How well do first-principles methods describe pyrochlore TlTaO3?

Lattice constant a: measured: 10.66 Å (X-ray diffraction) | calculated: r2SCAN 10.68 Å